Computed values

[HSE06 hybrid DFT] AlZnNi₄Ti₂ (P3̄m1, no. 164): density of states N(E) averaged over approximately E_F ± 0.2 eV = 0.630 states/eV per atom
[optPBE-vdW] RuKO₃ (P2₁/c, no. 14) (remark: doubtful: it includes the strain energy of another functional's geometry): formation energy = -1.39 eV per atom